Computed values

CaZrN2 (R-3m), at 1.5 GPa | r2SCAN meta-GGA (remark: without LO-TO splitting) | highest phonon wavenumber at q = 0 (without LO–TO splitting): 621 cm-1
Ba3Sr3B2P2O6 (P-6m2) | MS-PBEl | hole effective mass (harmonic mean over directions): 1.084 m₀ | mixing energy relative to Sr3BPO3 and Ba3BPO3 in the P63/mmc structure: 14.01 meV per atom